Q: What does DFT (LDA) give for GaCd$_2$LiS$_4$ (No. 121)?
A: The Θ$_D$ (elastic) is 261.4 K.

Q: What does optPBE-vdW give for Ca$_2$HFCl$_2$ (No. 115)?
A: The Θ$_D$ (elastic) is 398.5 K.

Q: What does DFT-PBEsol give for LaCsSe$_2$ (No. 164)?
A: The Θ$_D$ (elastic) is 182.4 K.

Q: What does DFT-PBEsol give for Au$_3$Sr (No. 166)?
A: The Θ$_D$ (elastic) is 156.6 K.

Task: estimate the PET-MAD-S 1.6 (machine-learned potential) result for Ga4PAs2Sb (Pmm2).
Answer: Θ$_D$ (elastic) 321.0 K

Task: estimate the PET-OMat-S (machine-learned potential) result for IrGe$_2$ (No. 140).
Answer: Θ$_D$ (elastic) 280.4 K

Q: What does DFT-PBEsol give for YScSb2O8 (I-4m2)?
A: The Θ$_D$ (elastic) is 419.3 K.

Task: estimate the PET-OMat-S (machine-learned potential) result for ScTi5W2Zn4 (I4/mmm).
Answer: Θ$_D$ (elastic) 325.3 K

Task: estimate the DFT-PBEsol result for InRh$_3$Mg$_2$ (No. 65).
Answer: Θ$_D$ (elastic) 394.7 K

Task: estimate the hybrid DFT (HSE06) result for AlRh$_2$Mg (No. 123).
Answer: Θ$_D$ (elastic) 486.9 K

Task: estimate the optPBE-vdW result for NbCaSbO$_6$ (No. 8).
Answer: Θ$_D$ (elastic) 439.0 K

Task: estimate the PET-OMat-S (machine-learned potential) result for La2MnCo3Ge4 (C222).
Answer: Θ$_D$ (elastic) 314.6 K

Task: estimate the DFT (LDA) result for CaSr3S4 (P4/mmm).
Answer: Θ$_D$ (elastic) 368.6 K

Task: estimate the DFT-PBEsol result for Pt$_3$Ta$_5$ (No. 65).
Answer: Θ$_D$ (elastic) 249.5 K

Task: estimate the DFT-PBEsol result for FeLiCl$_4$ (No. 82).
Answer: Θ$_D$ (elastic) 123.3 K

Q: What does DFT-PBEsol give for GaGeSb (No. 166)?
A: The Θ$_D$ (elastic) is 259.8 K.

Q: What does DFT-PBEsol give for Hf$_4$C$_3$N (No. 65)?
A: The Θ$_D$ (elastic) is 563.7 K.

Task: estimate the DFT-PBEsol result for CaCdNH (P63mc).
Answer: Θ$_D$ (elastic) 399.9 K

Q: What does DFT-PBEsol give for SnCdSTe (No. 25)?
A: The Θ$_D$ (elastic) is 202.6 K.

Task: estimate the DFT-PBEsol result for ScHf4 (I4/m).
Answer: Θ$_D$ (elastic) 230.3 K

Q: What does DFT-PBEsol give for PbCs$_2$Sb$_2$ (No. 72)?
A: The Θ$_D$ (elastic) is 80.78 K.

Task: estimate the DFT-PBEsol result for Ag$_2$MgSr (No. 166).
Answer: Θ$_D$ (elastic) 214.2 K

Task: estimate the BEEF-vdW result for PdKCsCl$_4$ (No. 47).
Answer: Θ$_D$ (elastic) 146.5 K

Task: estimate the PET-OMAD-S (machine-learned potential) result for Al$_2$Ga$_2$InP$_5$ (No. 44).
Answer: Θ$_D$ (elastic) 396.6 K

Task: estimate the DFT-PBEsol result for OsZr (No. 166).
Answer: Θ$_D$ (elastic) 359.9 K

Q: What does PET-OMAD-S (machine-learned potential) give for BaO (F-43m)?
A: The Θ$_D$ (elastic) is 89.82 K.
When BaO (rock salt, Fm-3m) is measured, the Debye temperature is 297 K (296 K, from elastic constants, Hill average of single-crystal constants).

Task: estimate the PET-MAD-S 1.6 (machine-learned potential) result for Ag$_3$K$_2$RbSb$_2$ (No. 166).
Answer: Θ$_D$ (elastic) 152.8 K

Task: estimate the PBEsol0 result for InFeF6 (P-1).
Answer: Θ$_D$ (elastic) 341.4 K

Q: What does hybrid DFT (HSE06) give for MgSc2In (Cmcm)?
A: The Θ$_D$ (elastic) is 350.0 K.

Q: What does DFT-PBEsol give for Mo$_4$Nb$_3$Ta (No. 25)?
A: The Θ$_D$ (elastic) is 250.3 K.

Task: estimate the SevenNet-0 (machine-learned potential) result for AlIn$_4$Sb$_3$As$_2$ (No. 44).
Answer: Θ$_D$ (elastic) 172.9 K

Task: estimate the MACE-MPA-0 (machine-learned potential) result for YNbO$_4$ (yttrium niobate) (No. 141).
Answer: Θ$_D$ (elastic) 337.4 K